Computed values

According to BEEF-vdW, Mn<sub>3</sub>Se<sub>4</sub> (Fd-3m) has a net magnetization of 0.4 Bohr magnetons per atom.

At the WC level, FeNiP (P-62m) (at the lattice parameters of FeNiAs) shows a density of states within about 0.2 eV of the Fermi energy of 0.875 states/eV per atom, a spin polarization ratio near the Fermi energy of -47.32 % and a largest atomic spin magnetic moment of 1.661 μB.

According to GGA-PBEsol, Cs<sub>2</sub>LiAlH<sub>6</sub> (Fm-3m) has an ε<sub>s</sub> of 19.

At the HSE06+D3(BJ) level, C<sub>26</sub>H<sub>16</sub>O<sub>2</sub> (P2<sub>1</sub>/c) (+3% (010) biaxial strain, out-of-plane dimension fixed) (remark: doubtful: the cell isn't fully relaxed) shows an electron effective mass of 1.86 mₑ.

According to GGA-PBEsol, AgFe<sub>2</sub>GaTe<sub>4</sub> (P1) (remark: not the ground state) has an E<sub>f</sub> of 0.1 eV per atom.

At the rVV10 level, C<sub>2</sub>F<sub>3</sub>N (Cmc2<sub>1</sub>) (under 3 GPa) shows an electron effective mass of 1.93 mₑ.

According to PBEsol+D3(BJ), LaZnIn (P6<sub>3</sub>mc) has a density of states within about 0.2 eV of the Fermi energy of 0.178 states/eV per atom.

According to GGA-PBEsol, FeCo<sub>2</sub>S<sub>4</sub> (C2/m) (remark: without LO-TO splitting) has a maximum zone-center phonon frequency (no LO-TO splitting) of 416 cm⁻¹.

According to r2SCAN+rVV10, WMo<sub>2</sub>O<sub>8</sub> (P-3m1) ((001) in-plane biaxial strain of +3%) has a calculated band gap of 0.0 eV.

At the r²SCAN level, kotulskite (palladium monotelluride) (P6<sub>3</sub>/mmc) shows a lowest optical-branch frequency at the BZ center (negative for an imaginary mode) of 74.02 cm⁻¹.

At the HSE06+D3(BJ) level, CH3N3O2Se (P-1) shows a calculated band gap of 4.9 eV.

According to HSE, Ti<sub>2</sub>FePdSb<sub>2</sub> (I-42d) (under 2.5 GPa) has a calculated E<sub>g</sub>^dir of 1.366 eV.